Calculated properties

Compound; Space group; System; Functional; Remark; M_tot per cell [Bohr magnetons]; Maximum spin magnetic moment on a single atom [Bohr magnetons]
In₂AlN₃; P3m1; neutral nitrogen vacancy defect (next to 3 Al and 1 In), calculated in a cell of 24 atoms; PBEsol; doubtful; 0.189; 0.008
ordered Zr₀.₅Ti₀.₅S₂; P3̄m1; neutral zirconium self-interstitial, +1% biaxial strain in the (0001) plane, 24-atom supercell; rev-vdW-DF2; doubtful; 0.225; 0.053
C; -; N substituting for C in a sheet, 1 in 32; r²SCAN+D3(BJ); doubtful: the moment doesn't fit the electron count, so bands are partly filled on this k-mesh; 0.556; 0.072
ordered Mo₀.₅W₀.₅Se₂; P3̄m1; antimony incorporated on the selenium sublattice (site 2 of 4), substituted fraction x = 1/24; LDA; doubtful; 0.002; 0.001
SnZrS₂Se₂; P3m1; niobium incorporated on the tin sublattice, substituted fraction x = 1/4; SCAN; doubtful: the moment doesn't fit the electron count, so bands are partly filled on this k-mesh; 0.556; 0.324
Li₂TaNbO₆; R3; zinc incorporated on the lithium sublattice (site 1 of 2), substituted fraction x = 1/8; r2SCAN; doubtful; 0.259; 0.056
Ba₂PCl; R3̄m; oxygen incorporated on the chlorine sublattice, 14.3% O-doped; r2SCAN; -; 1; 0.076
Ba₂AlTaO₆ (barium aluminum tantalate); Fm3̄m; hafnium incorporated on the aluminum sublattice, substituted fraction x = 1/4; PBEsol; doubtful; 0.331; 0.056
α-silicon nitride; -; sulfur incorporated on the nitrogen sublattice (site 2 of 4), substituted fraction x = 1/16; PBE; doubtful: the moment doesn't fit the electron count, so bands are partly filled on this k-mesh; 0.889; 0.043
Cd₆SSe₅; P3m1; neutral cadmium vacancy defect (site 6 of 6), calculated in a cell of 36 atoms; PBEsol; doubtful; 0.247; 0.024
rhombohedral aluminum fluoride; -; neutral fluorine vacancy defect, calculated in a cell of 32 atoms; PBEsol; -; 1; 0.100
ZrO₂ (zirconia); Ccce; fluorine incorporated on the oxygen sublattice, 25% F-doped, under +1.5% (110) epitaxial strain; r2SCAN; doubtful: the moment doesn't fit the electron count, so bands are partly filled on this k-mesh; 0.867; 0.432
RuAl₂; I4/mmm; gold incorporated on the ruthenium sublattice, substituted fraction x = 1/9; r²SCAN+rVV10; doubtful: the moment doesn't fit the electron count, so bands are partly filled on this k-mesh; 0.787; 0.170
Hf₂N₂ClBr; R3m; neutral nitrogen vacancy defect (site 2 of 2), calculated in a cell of 24 atoms; vdW-DF-C09; doubtful; 0.000; 0.000
In₂Ga₃AlN₆; P3m1; carbon incorporated on the nitrogen sublattice (site 6 of 6), substituted fraction x = 1/24; r2SCAN; doubtful: the moment doesn't fit the electron count, so bands are partly filled on this k-mesh; 0.625; 0.198
CuPt-ordered Ga₀.₅Al₀.₅As; -; neutral arsenic vacancy defect (next to 3 Al and 1 Ga), calculated in a cell of 64 atoms; PBEsol; doubtful; 0.492; 0.048